crystal & space group & case & method & remark & result \\
\hline
MoTa$_3$Si$_2$C$_2$ & P3m1, No. 156 & - & r2SCAN & - & D(E) averaged from about 0.2 eV below to about 0.2 eV above E$_F$ 0.307 states/eV per atom \\
D0a Cu$_3$Ti & - & under uniaxial strain of -1.5% in the [100] direction & PBEsol & - & D(E) averaged from about 0.2 eV below to about 0.2 eV above E$_F$ 0.643 states/eV per atom; strain energy 2.166 meV atom⁻¹; uniaxial stress (+ tensile, − compressive) -3.830 GPa \\
Al$_2$Rh$_3$Y & P6/mmm, No. 191 & - & r2SCAN+SOC & - & D(E) averaged from about 0.2 eV below to about 0.2 eV above E$_F$ 0.507 states/eV per atom \\
CaBa & Pm$\bar{3}$m, No. 221 & - & LDA & - & D(E) averaged from about 0.2 eV below to about 0.2 eV above E$_F$ 1.629 states/eV per atom; average Fermi velocity 2.615 10⁵ m/s \\
PbO$_2$ & C2/m, No. 12 & under 12 GPa pressure & r2SCAN+SOC & - & D(E) averaged from about 0.2 eV below to about 0.2 eV above E$_F$ 0.163 states/eV per atom \\
Al$_3$In$_3$Y$_2$ & Pmmm, No. 47 & - & LDA & - & D(E) averaged from about 0.2 eV below to about 0.2 eV above E$_F$ 0.409 states/eV per atom \\
Hg$_3$CdRh$_2$ & Cmmm, No. 65 & under uniaxial strain of -1.5% in the [010] direction & SOGGA11 & - & D(E) averaged from about 0.2 eV below to about 0.2 eV above E$_F$ 0.405 states/eV per atom; strain energy 1.235 meV atom⁻¹; uniaxial stress (+ tensile, − compressive) -1.045 GPa \\
Sn$_2$Ge$_4$SiC & Fmm2, No. 42 & - & vdW-DF2 & - & D(E) averaged from about 0.2 eV below to about 0.2 eV above E$_F$ 0.103 states/eV per atom \\
BaMg2Zn2 & I4/mmm & - & r2SCAN & - & D(E) averaged from about 0.2 eV below to about 0.2 eV above E$_F$ 0.729 states/eV per atom; direction-averaged ω$_p$ 5.301 eV; unscreened plasma energy in the basal plane 5.399 eV; free-carrier plasma energy in the c direction 5.101 eV; directionally averaged resistivity–mean free path product 12.04 10⁻¹⁶ Ω m²; basal-plane ρλ 10.82 10⁻¹⁶ Ω m² \\
ReNb2S2Se4 & P3m1, trigonal & - & r2SCAN+rVV10 & - & D(E) averaged from about 0.2 eV below to about 0.2 eV above E$_F$ 0.651 states/eV per atom; spin polarisation near the Fermi level 27.77 %; maximum spin magnetic moment on a single atom 0.689 μ_B \\
FePd3Al4 & P4/mmm & - & SOGGA & - & D(E) averaged from about 0.2 eV below to about 0.2 eV above E$_F$ 0.379 states/eV per atom; polycrystalline shear modulus in the Voigt-Reuss-Hill approximation 81.29 GPa; Hill Young's modulus E$_H$ 212.1 GPa; second-order elastic constant C$_{11}$ 258.4 GPa; second-order elastic constant C$_{12}$ 136.8 GPa; second-order elastic constant C$_{13}$ 149.5 GPa \\
MnCo4Ga3 & R-3m & -3.6% biaxial strain in the (0001) plane & HSE06 & doubtful: the run may have ended in a false, metastable or unconverged electronic or spin state & D(E) averaged from about 0.2 eV below to about 0.2 eV above E$_F$ 0.571 states/eV per atom; spin polarisation near the Fermi level -57.15 %; maximum spin magnetic moment on a single atom 3.844 μ_B; strain energy 28.92 meV atom⁻¹; mean in-plane stress σ$_∥$ (positive = tensile) -6.530 GPa \\